Relaxed structures from a DFT study of interstitial H near the interface of Si3N4 on the polar faces of Al0.25Ga0.75N

They can include metastable forms and reference structures, such as a clean host or a free molecule. Learned potentials proposed many of the starting structures, and made any amorphous part.

A periodic cell (Al20Ga55H22N146Si50, charge -1), relaxed in r2SCAN:
293
Lattice="11.4786 0 0 -0.4415 11.4701 0 -0.3003 -0.2072 23.7841" pbc="T T T"
H 7.408 10.37 0.071
N 0.023 6.618 0.551
N 9.146 4.399 0.704
N 6.923 1.995 0.841
N 3.79 2.715 0.825
N 0.726 3.484 0.833
N 6.06 5.028 0.774
N 4.28 11.08 0.785
N 8.276 7.374 0.929
N 5.206 8.043 0.925
N 2.081 8.902 0.871
N 10.506 9.705 0.918
N 1.607 0.42 1.039
N 3.071 5.797 0.973
N 7.443 10.417 1.078
N 10.028 1.222 1.181
Ga 10.12 7.861 1.338
Al 0.312 1.649 1.412
Ga 8.762 2.525 1.393
Ga 5.573 3.25 1.444
Ga 10.937 4.84 1.399
Ga 1.757 7.043 1.389
Ga 6.489 0.206 1.48
Ga 3.321 0.898 1.462
Ga 2.51 4.085 1.451
Ga 7.824 5.575 1.451
Al 4.73 6.274 1.461
Ga 3.858 9.329 1.509
Al 0.79 10.195 1.464
Al 9.202 10.975 1.536
Ga 6.955 8.623 1.557
N 10.938 4.828 3.327
N 10.083 7.821 3.314
N 6.504 0.218 3.403
N 3.483 0.955 3.412
N 0.374 1.763 3.369
N 8.679 2.566 3.384
N 5.623 3.32 3.372
N 2.551 4.057 3.413
N 7.793 5.561 3.382
N 4.799 6.325 3.385
N 1.713 7.107 3.393
N 3.873 9.32 3.439
N 0.834 10.064 3.377
N 9.179 10.858 3.421
N 6.909 8.607 3.472
Ga 1.665 0.443 3.947
Ga 10.062 1.246 3.893
Al 3.017 5.822 3.93
Ga 6.944 2.022 4.019
Ga 3.858 2.754 4.013
Ga 0.786 3.515 4.003
Ga 9.169 4.313 4
Al 6.066 5.062 3.989
Ga -0.057 6.59 4.002
Ga 8.309 7.348 3.99
Al 5.188 8.071 4.03
Al 2.113 8.849 4.02
Ga 10.533 9.611 4
Ga 7.412 10.412 4.043
Ga 4.315 11.142 4.062
N 1.685 0.448 5.93
N 10.074 1.229 5.905
N 9.238 4.313 5.947
N 6.09 5.036 5.875
N 2.984 5.836 5.863
N 8.318 7.36 5.932
N 5.173 8.122 5.912
N 2.155 8.842 5.923
N 10.531 9.634 5.945
N 6.949 1.951 5.966
N 3.875 2.749 5.954
N 0.762 3.549 5.96
N -0.044 6.551 5.961
N 7.384 10.448 5.982
N 4.351 11.122 6.012
Ga 8.751 2.495 6.524
Ga 2.551 4.049 6.546
Ga 7.855 5.56 6.519
Ga 4.756 6.314 6.531
Al 1.707 7.086 6.504
Ga 6.958 8.632 6.533
Al 3.879 9.358 6.544
Ga 9.198 10.92 6.547
Al 6.519 0.205 6.579
Ga 3.435 0.959 6.588
Ga 0.362 1.73 6.559
Ga 5.642 3.262 6.568
Al 10.971 4.801 6.551
Ga 10.1 7.86 6.56
Ga 0.825 10.137 6.579
N 10.987 4.786 8.444
N 1.721 7.086 8.394
N 3.919 9.323 8.432
N 6.522 0.209 8.473
N 0.412 1.694 8.544
N 8.748 2.499 8.472
N 5.619 3.284 8.519
N 2.607 4.001 8.506
N 7.815 5.551 8.453
N 4.821 6.31 8.491
N 10.1 7.898 8.5
N 6.939 8.615 8.473
N 9.205 10.909 8.508
N 3.417 0.997 8.551
N 0.846 10.183 8.552
Ga 9.192 4.309 9.037
Ga -0.041 6.596 9.045
Ga 8.31 7.351 9.036
Al 5.218 8.084 9.045
Ga 10.082 1.23 9.116
Ga 6.974 1.995 9.105
Al 3.891 2.751 9.125
Ga 0.836 3.507 9.145
Al 6.1 5.03 9.069
Ga 3.016 5.808 9.103
Ga 2.152 8.846 9.124
Ga 7.425 10.402 9.096
Ga 4.297 11.127 9.092
Al 1.711 0.449 9.185
Ga 10.553 9.687 9.199
N 8.349 7.374 10.941
N 5.217 8.083 10.928
N 3.904 2.757 11.02
N 9.196 4.314 10.958
N 6.133 4.996 10.958
N 2.972 5.835 11.047
N -0.01 6.636 10.964
N 4.261 11.041 11.028
N 1.688 0.449 11.111
N 10.069 1.292 11.06
N 7.039 1.975 11.071
N 0.823 3.49 11.147
N 2.189 8.791 11.084
N 7.434 10.405 11.054
N 10.563 9.748 11.219
Ga 10.97 4.859 11.534
Ga 6.469 0.161 11.596
Al 8.786 2.578 11.573
Ga 5.673 3.223 11.639
Ga 7.864 5.615 11.599
Ga 4.789 6.272 11.563
Ga 10.106 7.895 11.612
Ga 6.991 8.593 11.572
Al 3.933 9.259 11.622
Ga 3.476 0.962 11.734
Al 0.351 1.703 11.662
Al 1.678 7.061 11.684
Ga 2.611 4.053 11.794
Ga 9.135 11.02 11.762
Ga 0.955 10.104 11.864
H 0.215 1.522 13.238
H 3.726 1.123 13.303
N 6.114 0.009 13.428
N 8.934 2.951 13.371
N 10.805 5.191 13.459
N 8.089 5.768 13.513
N 5.037 6.114 13.45
N 10.014 7.807 13.502
N 7.006 8.285 13.457
N 1.415 7.133 13.555
N 4.09 8.68 13.56
N 5.606 3.142 13.726
N 2.984 4.287 13.658
N 9.039 -0.012 13.785
N 1.644 9.81 13.777
H 6.582 3.392 13.925
H 0.001 4.527 13.874
Si 9.159 4.559 13.943
Si 8.417 7.413 14.016
Si 5.519 7.618 14.049
H 4.279 9.616 13.957
Si -0.193 6.83 14.122
Si 4.59 4.661 14.205
H 0.493 2.674 14.28
Si 2.418 8.319 14.315
H 9.354 10.968 14.326
Si 5.643 1.347 14.456
Si 8.864 1.718 14.537
Si 6.982 11.177 14.484
N 0.599 3.395 15.005
N 7.297 1.382 15.142
Si 2.217 3.912 15.127
Si 0.969 10.595 15.058
N 1.598 0.801 15.301
N 10.734 10.631 15.416
N 9.223 4.301 15.609
N 10.15 1.835 15.684
N 3.426 2.756 15.699
N 8.487 7.851 15.719
N 4.697 0.477 15.768
N 5.715 7.66 15.757
N 6.618 10.178 15.792
N 4.76 4.858 15.927
N -0.355 6.782 15.868
Si -0.046 0.799 16.013
Si 10.653 3.45 16.021
N 2.838 8.031 16.005
Si 3.065 1.192 16.115
H 9.072 5.099 16.213
N 1.995 5.257 16.259
Si 7.061 8.589 16.304
Si 9.834 7.576 16.748
N 1.316 10.018 16.703
Si 4.61 3.366 16.819
Si 4.401 7.939 16.754
Si 5.296 10.873 16.784
H 6.494 2.074 16.932
Si 3.498 5.41 17.049
Si 0.536 5.753 17.011
Si -0.348 10.197 17.061
Si 2.525 9.168 17.442
N 4.258 9.587 17.371
N -0.37 4.226 17.45
N 5.766 2.397 17.573
N -0.112 0.326 17.706
N 2.611 1.378 17.75
H 6.84 6.049 17.7
N 10.337 8.923 17.748
N 9.425 6.437 17.949
N 6.847 0.13 18.03
N 3.583 4.025 18.042
N 4.101 6.712 17.957
N 7.091 8.772 18.011
H 2.043 0.652 18.16
H 8.711 2.216 18.228
N 0.632 6.753 18.445
N 9.594 2.235 18.73
Si 7.952 6.008 18.664
Si 7.388 10.377 18.729
Si 2.766 2.749 18.76
Si 10.067 3.899 18.871
Si 5.905 1.301 19.02
Si 10.372 0.751 19.062
N 8.38 4.454 19.224
Si 10.595 6.516 19.241
N 2.132 8.856 19.178
N 9.011 10.708 19.236
Si 10.133 9.33 19.453
Si 6.533 8.139 19.583
Si 4.304 6.288 19.686
N 5.029 -0.094 19.83
N 1.449 3.094 19.795
Si 1.628 7.28 19.797
N 3.961 2.248 19.882
N 10.964 4.963 19.917
N 5.454 4.904 20.04
N 2.602 5.888 20.14
N 7.522 6.873 20.111
N 4.924 7.931 20.134
N 9.914 7.804 20.157
N 6.687 9.759 20.185
N 2.207 0.333 20.317
N 6.467 2.471 20.263
Si 7.147 4.056 20.32
N -0.009 9.928 20.406
Si 1.733 10.083 20.412
Si 1.171 4.665 20.486
Si 3.825 0.721 20.648
N 11.054 1.08 20.605
Si 4.943 3.36 20.62
Si 4.813 9.73 20.672
Si 1.168 1.63 20.784
H -0.359 10.783 20.855
Si 8.723 7.383 21.337
N 0.708 7.357 21.41
H 0.155 8.214 21.376
N 3.143 9.876 21.531
H 7.779 0.91 21.611
Si 7.294 10.097 21.797
N 8.465 0.23 21.958
N 7.338 4.325 22.067
N 0.783 4.793 22.195
N 9.555 6.023 22.213
N 8.201 8.724 22.216
N 4.106 0.948 22.333
Si 10.143 0.991 22.258
N 1.673 2.276 22.331
N 4.506 3.63 22.266
N 5.54 10.137 22.279
N 10.099 3.014 22.37
H 5.44 6.154 22.409
Si -0.159 6.208 22.503
Si 8.978 4.356 22.689
Si 5.749 4.764 22.794
Si 4.049 10.813 22.809
Si 3.379 2.402 22.879
Si 0.311 3.269 22.874
H 6.608 1.756 23.603
H 1.841 8.689 23.632
H 7.927 7.344 23.701
H 4.942 7.903 23.688
H 10.135 9.587 23.68

A periodic cell (Al20Ga55H22N146Si50, charge +1), relaxed in r2SCAN:
293
Lattice="11.4786 0 0 -0.4415 11.4701 0 -0.3003 -0.2072 23.7841" pbc="T T T"
H 7.259 10.291 0.01
N 10.195 1.187 0.423
N 0.047 6.635 0.539
N 7.006 1.961 0.742
N 9.177 4.414 0.683
N 3.842 2.711 0.837
N 0.761 3.529 0.843
N 6.098 5.021 0.763
N 2.131 8.896 0.835
N 10.572 9.678 0.815
N 4.3 11.076 0.775
N 1.64 0.414 0.924
N 3.109 5.805 0.932
N 8.311 7.37 0.923
N 5.252 8.042 0.906
N 7.477 10.43 0.985
Al 0.42 1.681 1.346
Ga 8.733 2.52 1.261
Ga 10.149 7.856 1.339
Al 9.263 10.956 1.317
Ga 6.53 0.273 1.432
Ga 3.357 0.893 1.446
Ga 5.7 3.18 1.39
Ga 10.959 4.879 1.407
Ga 1.8 7.047 1.377
Al 0.849 10.187 1.413
Ga 2.595 4.102 1.468
Ga 7.836 5.576 1.455
Al 4.768 6.267 1.451
Ga 6.992 8.629 1.546
Ga 3.904 9.324 1.499
N 8.792 2.517 3.245
N 9.231 10.941 3.221
N 0.359 1.755 3.256
N 5.672 3.316 3.343
N 10.968 4.848 3.312
N 10.107 7.845 3.291
N 0.866 10.08 3.318
N 6.53 0.208 3.366
N 3.492 0.955 3.383
N 2.583 4.058 3.406
N 7.828 5.549 3.37
N 4.828 6.328 3.368
N 1.741 7.113 3.368
N 6.952 8.617 3.447
N 3.901 9.321 3.418
Ga 1.685 0.447 3.927
Ga 10.103 1.244 3.942
Ga 6.999 2.013 3.943
Al 3.046 5.831 3.934
Ga 10.553 9.651 3.933
Ga 3.909 2.754 3.99
Ga 0.809 3.519 3.967
Ga 9.206 4.292 3.958
Al 6.09 5.055 3.975
Ga -0.027 6.612 3.996
Ga 8.337 7.346 3.982
Al 5.22 8.078 4.016
Al 2.14 8.857 3.998
Ga 7.459 10.436 3.973
Ga 4.344 11.143 4.038
N 1.694 0.465 5.892
N 10.099 1.231 5.889
N 6.99 1.96 5.902
N 3.899 2.753 5.927
N 0.777 3.546 5.917
N 9.254 4.302 5.9
N 6.108 5.043 5.856
N 3 5.848 5.852
N -0.029 6.562 5.942
N 8.337 7.363 5.912
N 5.194 8.132 5.891
N 2.165 8.856 5.896
N 10.538 9.656 5.879
N 7.424 10.46 5.918
N 4.371 11.132 5.983
Al 6.549 0.215 6.536
Ga 8.764 2.502 6.518
Ga 5.671 3.262 6.54
Ga 2.571 4.054 6.526
Al 10.985 4.805 6.525
Ga 7.874 5.56 6.5
Ga 4.776 6.322 6.522
Al 1.723 7.099 6.497
Ga 10.115 7.877 6.535
Ga 6.978 8.646 6.508
Al 3.895 9.368 6.527
Ga 9.213 10.92 6.545
Ga 3.455 0.968 6.567
Ga 0.386 1.742 6.563
Ga 0.833 10.149 6.554
N 6.537 0.22 8.436
N 10.992 4.795 8.419
N 7.827 5.558 8.433
N 1.726 7.101 8.383
N 6.945 8.631 8.448
N 3.922 9.334 8.414
N 3.422 1.006 8.526
N 0.418 1.705 8.531
N 8.758 2.506 8.456
N 5.632 3.288 8.493
N 2.611 4.011 8.484
N 4.828 6.32 8.477
N 10.107 7.916 8.474
N 0.847 10.198 8.525
N 9.213 10.92 8.493
Ga 9.2 4.317 9.033
Ga -0.039 6.608 9.03
Ga 8.315 7.365 9.018
Al 5.222 8.096 9.031
Ga 10.088 1.241 9.114
Ga 6.981 2.002 9.096
Al 3.898 2.762 9.105
Ga 0.841 3.523 9.136
Al 6.107 5.038 9.052
Ga 3.02 5.819 9.091
Ga 2.154 8.862 9.116
Ga 7.428 10.413 9.086
Ga 4.309 11.139 9.067
Al 1.719 0.46 9.174
Ga 10.559 9.698 9.192
N 6.126 5.008 10.944
N 8.341 7.388 10.926
N 5.208 8.095 10.918
N 3.9 2.772 11.005
N 9.191 4.319 10.955
N 2.962 5.848 11.037
N -0.021 6.649 10.952
N 7.43 10.417 11.046
N 4.26 11.056 11.006
N 1.689 0.464 11.103
N 10.068 1.303 11.058
N 7.037 1.986 11.066
N 0.814 3.503 11.134
N 2.176 8.813 11.083
N 10.556 9.762 11.21
Ga 10.963 4.875 11.529
Ga 6.463 0.172 11.588
Al 8.784 2.586 11.582
Ga 5.668 3.238 11.63
Ga 7.857 5.627 11.582
Ga 4.78 6.28 11.553
Ga 10.095 7.909 11.603
Ga 6.98 8.604 11.564
Al 3.925 9.274 11.607
Ga 3.48 0.977 11.71
Al 0.35 1.716 11.659
Al 1.666 7.077 11.677
Ga 2.599 4.065 11.78
Ga 9.128 11.032 11.755
Ga 0.94 10.124 11.866
H 0.222 1.521 13.238
H 3.765 1.147 13.296
N 6.083 0.005 13.418
N 8.934 2.955 13.39
N 10.784 5.212 13.457
N 8.066 5.781 13.5
N 4.998 6.119 13.451
N 9.984 7.83 13.499
N 6.971 8.294 13.454
N 1.386 7.159 13.551
N 4.049 8.701 13.559
N 5.564 3.153 13.723
N 2.94 4.284 13.657
N 9.009 0.009 13.806
N 1.566 9.841 13.817
H 6.536 3.4 13.946
H -0.024 4.546 13.873
Si 9.138 4.576 13.936
H 4.254 9.637 13.948
Si 8.387 7.424 14.004
Si 5.479 7.627 14.039
Si -0.222 6.853 14.116
Si 4.545 4.665 14.204
H 0.427 2.662 14.291
Si 2.374 8.353 14.313
Si 5.577 1.346 14.427
H 9.307 10.982 14.355
Si 6.944 11.194 14.482
Si 8.819 1.731 14.567
N 0.538 3.393 15.009
N 7.237 1.394 15.14
Si 2.159 3.907 15.116
Si 0.881 10.611 15.106
N 1.51 0.814 15.376
N 10.653 10.658 15.533
N 9.19 4.334 15.607
N 3.355 2.748 15.709
N 8.454 7.865 15.716
N 4.639 0.469 15.766
N 10.072 1.847 15.781
N 5.676 7.663 15.755
N 6.577 10.188 15.79
N 4.697 4.848 15.939
N -0.393 6.809 15.875
Si 10.603 3.469 16.027
N 2.793 8.055 16.009
Si -0.116 0.821 16.126
Si 3.008 1.186 16.138
H 9.033 5.132 16.207
N 1.936 5.262 16.247
Si 7.023 8.598 16.285
Si 4.358 7.937 16.744
Si 4.528 3.359 16.828
Si 9.793 7.599 16.75
N 1.266 10.031 16.753
Si 5.248 10.87 16.765
H 6.413 2.078 16.918
Si 3.432 5.404 17.044
Si 0.489 5.766 17.005
Si -0.383 10.21 17.149
Si 2.495 9.176 17.445
N 4.233 9.582 17.39
N 11.062 4.218 17.473
N 5.687 2.382 17.575
H 6.801 6.06 17.692
N 2.579 1.358 17.789
N 10.27 8.94 17.803
N -0.162 0.327 17.862
N 6.827 0.129 18.033
N 9.393 6.453 17.952
N 4.047 6.707 17.95
N 7.074 8.778 18.006
N 3.489 4.019 18.055
H 2.004 0.63 18.184
H 8.798 2.146 18.403
N 0.597 6.764 18.447
Si 7.922 6.002 18.644
Si 7.352 10.372 18.723
Si 2.673 2.741 18.784
Si 10.057 3.904 18.909
Si 5.874 1.29 18.99
N 9.622 2.217 19
N 8.351 4.441 19.193
Si 10.563 6.528 19.233
N 2.095 8.868 19.191
Si 10.357 0.7 19.267
N 8.945 10.702 19.396
Si 10.086 9.316 19.501
Si 6.483 8.125 19.552
Si 4.263 6.268 19.662
N 4.956 -0.078 19.811
N 1.315 3.044 19.834
Si 1.601 7.284 19.792
N 3.844 2.29 19.946
N 10.927 4.99 19.94
N 5.429 4.891 20.015
N 2.559 5.872 20.128
N 7.484 6.872 20.102
N 4.879 7.923 20.12
N 6.424 2.454 20.239
N 9.886 7.79 20.183
N 6.612 9.761 20.164
Si 7.113 4.047 20.288
N 2.123 0.335 20.371
Si 1.688 10.077 20.431
Si 1.131 4.675 20.466
N -0.055 9.913 20.455
Si 3.76 0.742 20.647
Si 4.904 3.362 20.617
Si 4.721 9.723 20.631
Si 1.125 1.622 20.913
N 10.97 0.969 21.008
H -0.411 10.718 20.983
H 7.822 0.932 21.185
Si 8.685 7.364 21.319
N 0.699 7.389 21.412
H 0.155 8.251 21.37
N 3.103 9.875 21.533
Si 7.144 9.966 21.78
N 8.249 0.47 22.005
N 7.357 4.318 22.031
N 0.796 4.861 22.183
N 9.545 6.048 22.221
N 8.169 8.727 22.199
N 4.067 0.939 22.326
N 4.515 3.64 22.268
N 5.481 10.113 22.265
Si 9.879 1.353 22.403
N 1.675 2.313 22.4
N 10.141 3.093 22.387
H 5.478 6.138 22.387
Si -0.154 6.263 22.505
Si 8.96 4.432 22.698
H 7.611 0.818 22.754
Si 5.77 4.75 22.797
Si 4.005 10.82 22.815
Si 3.428 2.412 22.906
Si 0.408 3.392 22.91
H 1.904 8.666 23.598
H 10.241 9.452 23.575
H 7.95 7.31 23.696
H 4.974 7.887 23.669

A periodic cell (Al20Ga55H22N146Si50, charge -1), relaxed in r2SCAN:
293
Lattice="11.4786 0 0 -0.4415 11.4701 0 -0.3003 -0.2072 23.7841" pbc="T T T"
N 10.198 1.225 0.419
N 0.056 6.62 0.534
N 9.18 4.377 0.689
N 7.482 10.317 0.655
N 6.999 1.933 0.804
N 6.109 4.994 0.785
N 2.126 8.878 0.842
N 10.575 9.659 0.778
N 4.263 11.058 0.806
N 1.643 0.408 0.942
N 3.853 2.7 0.859
N 0.815 3.54 0.87
N 5.248 8.012 0.922
N 3.123 5.791 0.977
N 8.334 7.315 0.983
Ga 8.748 2.479 1.231
Al 9.205 10.935 1.178
Ga 6.588 0.164 1.288
Al 0.413 1.677 1.325
Ga 10.142 7.833 1.325
Ga 5.707 3.151 1.405
Ga 10.962 4.856 1.397
Ga 1.8 7.029 1.375
Al 0.842 10.178 1.404
Ga 3.366 0.884 1.456
Ga 2.619 4.084 1.498
Ga 7.85 5.548 1.464
Al 4.79 6.248 1.461
Ga 7.021 8.629 1.481
Ga 3.908 9.297 1.5
N 9.217 10.921 3.144
N 8.798 2.5 3.243
N 6.545 0.162 3.29
N 0.362 1.745 3.253
N 10.971 4.834 3.315
N 10.123 7.834 3.296
N 0.864 10.067 3.316
N 3.495 0.942 3.399
N 5.672 3.297 3.364
N 2.592 4.043 3.438
N 7.832 5.517 3.393
N 4.84 6.308 3.386
N 1.744 7.098 3.377
N 6.954 8.608 3.416
N 3.898 9.297 3.426
Ga 1.686 0.436 3.911
Ga 10.098 1.214 3.9
Ga 7.005 1.968 3.885
Al 3.055 5.821 3.93
Ga 8.336 7.332 3.942
Ga 10.54 9.646 3.896
Ga 7.464 10.415 3.928
Ga 3.917 2.736 4
Ga 0.809 3.505 3.961
Ga 9.21 4.266 3.953
Al 6.098 5.032 3.982
Ga -0.026 6.598 3.992
Al 5.232 8.065 3.999
Al 2.138 8.844 3.993
Ga 4.367 11.124 4.001
N 1.695 0.452 5.889
N 10.101 1.211 5.868
N 6.991 1.936 5.878
N 3.902 2.739 5.942
N 0.778 3.534 5.922
N 9.259 4.285 5.907
N 6.11 5.027 5.869
N 3.003 5.838 5.859
N -0.027 6.548 5.947
N 8.338 7.351 5.896
N 5.199 8.119 5.886
N 2.164 8.844 5.897
N 10.534 9.648 5.861
N 7.429 10.446 5.896
N 4.379 11.118 5.967
Al 6.554 0.199 6.517
Ga 0.383 1.727 6.548
Ga 8.763 2.481 6.495
Ga 5.681 3.24 6.53
Ga 2.574 4.042 6.522
Al 10.986 4.792 6.523
Ga 7.88 5.55 6.489
Ga 4.781 6.311 6.517
Al 1.724 7.088 6.494
Ga 10.112 7.868 6.515
Ga 6.985 8.636 6.49
Al 3.899 9.358 6.511
Ga 0.828 10.137 6.538
Ga 9.211 10.908 6.529
Ga 3.46 0.948 6.554
N 6.539 0.209 8.427
N 8.758 2.495 8.446
N 10.993 4.787 8.422
N 7.828 5.55 8.431
N 1.727 7.093 8.386
N 6.946 8.623 8.441
N 3.923 9.326 8.407
N 3.423 0.993 8.523
N 0.415 1.696 8.525
N 5.636 3.276 8.493
N 2.612 4.002 8.488
N 4.829 6.311 8.48
N 10.106 7.909 8.465
N 0.844 10.186 8.516
N 9.211 10.911 8.487
Ga 9.198 4.306 9.027
Ga -0.041 6.602 9.026
Ga 8.315 7.357 9.011
Al 5.223 8.088 9.027
Ga 10.086 1.231 9.108
Ga 6.983 1.99 9.092
Al 3.9 2.751 9.101
Ga 0.842 3.513 9.133
Al 6.109 5.028 9.051
Ga 3.022 5.811 9.094
Ga 2.154 8.857 9.111
Ga 7.428 10.404 9.082
Ga 4.312 11.13 9.064
Al 1.716 0.448 9.163
Ga 10.557 9.69 9.186
N 6.125 5.003 10.949
N 8.339 7.384 10.921
N 5.207 8.09 10.916
N 3.899 2.765 11.004
N 9.191 4.315 10.954
N 2.962 5.844 11.043
N -0.022 6.646 10.951
N 7.427 10.414 11.047
N 4.263 11.05 11.007
N 1.681 0.453 11.087
N 10.064 1.297 11.056
N 7.038 1.981 11.067
N 0.814 3.496 11.136
N 2.176 8.811 11.083
N 10.553 9.756 11.209
Ga 10.964 4.871 11.532
Ga 6.462 0.169 11.603
Al 8.783 2.582 11.587
Ga 5.665 3.229 11.636
Ga 7.857 5.625 11.589
Ga 4.781 6.278 11.565
Ga 10.091 7.903 11.608
Ga 6.979 8.598 11.567
Al 3.925 9.27 11.611
Ga 3.468 0.967 11.712
Al 0.35 1.706 11.655
Al 1.665 7.075 11.682
Ga 2.6 4.059 11.79
Ga 9.125 11.027 11.764
Ga 0.937 10.121 11.877
H 0.23 1.505 13.232
H 3.679 1.113 13.287
N 6.09 0.023 13.436
N 8.936 2.955 13.394
N 10.786 5.216 13.458
N 8.068 5.786 13.505
N 5.002 6.127 13.464
N 9.98 7.833 13.502
N 6.97 8.297 13.455
N 1.384 7.167 13.552
N 4.046 8.71 13.561
N 5.564 3.15 13.732
N 2.941 4.293 13.665
N 9.014 0.006 13.816
N 1.545 9.845 13.83
H 6.537 3.402 13.948
H -0.025 4.549 13.882
Si 9.141 4.58 13.941
Si 8.384 7.435 14.026
H 4.249 9.645 13.956
Si -0.224 6.86 14.127
Si 5.481 7.638 14.061
Si 4.545 4.67 14.219
H 0.438 2.656 14.31
Si 2.368 8.362 14.327
H 9.312 10.983 14.373
Si 5.603 1.351 14.474
Si 6.949 11.189 14.508
Si 8.833 1.732 14.578
N 0.54 3.406 15.007
Si 2.16 3.917 15.133
Si 0.862 10.612 15.131
N 7.256 1.398 15.161
N 1.5 0.814 15.399
N 9.198 4.339 15.609
N 10.639 10.658 15.568
N 3.352 2.747 15.711
N 8.453 7.883 15.732
N 4.65 0.474 15.785
N 10.085 1.855 15.783
N 5.681 7.683 15.769
N 6.58 10.196 15.817
N 4.694 4.843 15.947
N -0.393 6.826 15.879
Si 10.611 3.475 16.039
N 2.794 8.069 16.01
Si -0.124 0.817 16.172
Si 3.007 1.187 16.154
H 9.047 5.14 16.207
N 1.931 5.272 16.264
Si 7.029 8.613 16.35
Si 4.528 3.35 16.842
Si 9.797 7.62 16.772
Si 4.357 7.946 16.761
N 1.253 10.027 16.763
Si 5.268 10.877 16.822
H 6.419 2.069 16.951
Si 0.476 5.781 17.028
Si 3.431 5.403 17.064
Si -0.392 10.214 17.197
N 4.224 9.591 17.399
N 11.064 4.231 17.477
Si 2.491 9.188 17.464
N 5.676 2.367 17.587
H 6.84 6.006 17.561
N 2.584 1.363 17.802
N 10.261 8.943 17.845
N -0.169 0.332 17.895
N 4.044 6.711 17.949
N 9.405 6.461 17.954
N 6.825 0.116 18.096
N 3.489 4.009 18.059
N 7.066 8.772 18.059
H 2.024 0.631 18.212
H 8.753 2.165 18.481
N 0.564 6.787 18.459
Si 7.911 5.983 18.569
Si 2.682 2.738 18.813
Si 10.051 3.913 18.919
Si 7.295 10.349 18.9
Si 5.873 1.286 19.039
N 9.629 2.23 18.994
N 8.343 4.434 19.156
N 2.064 8.887 19.185
Si 10.334 0.708 19.319
Si 10.53 6.56 19.278
N 8.931 10.714 19.432
Si 6.467 8.108 19.631
Si 10.023 9.325 19.552
Si 4.25 6.29 19.681
N 1.321 3.07 19.838
Si 1.587 7.306 19.786
N 4.977 -0.071 19.871
N 10.928 5.003 19.945
N 3.834 2.28 19.983
N 5.386 4.904 20.022
N 7.439 6.764 20.032
N 2.541 5.89 20.098
N 6.404 2.528 20.207
N 9.777 7.803 20.243
N 4.845 7.884 20.16
Si 7.084 4.133 20.276
N 6.594 9.676 20.299
N 2.109 0.352 20.37
Si 1.665 10.092 20.442
Si 1.143 4.7 20.463
N -0.086 9.922 20.475
Si 4.897 3.367 20.628
Si 3.754 0.718 20.686
Si 4.82 9.709 20.71
Si 1.127 1.649 20.924
N 10.976 1.034 21.018
H -0.436 10.731 21.004
H 7.82 1.76 21.139
Si 8.57 7.194 21.349
H 0.115 8.265 21.342
N 0.665 7.407 21.381
N 3.044 9.883 21.532
N 8.264 1.408 21.979
N 7.374 4.384 22.022
H 8.104 10.675 22.149
N 0.904 4.923 22.187
N 9.591 5.987 22.206
N 4.543 3.619 22.291
N 4.052 0.911 22.365
Si 9.869 1.551 22.385
N 1.716 2.341 22.406
N 10.312 3.222 22.442
H 5.425 6.122 22.42
N 7.77 8.164 22.413
N 5.362 9.986 22.38
Si -0.141 6.259 22.488
Si 7.088 9.707 22.548
H 7.553 1.296 22.695
Si 9.001 4.418 22.704
Si 5.785 4.75 22.813
Si 3.927 10.764 22.841
Si 3.45 2.399 22.921
Si 0.503 3.464 22.931
H 10.314 9.415 23.54
H 1.904 8.653 23.604
H 7.932 7.352 23.706
H 4.959 7.868 23.684
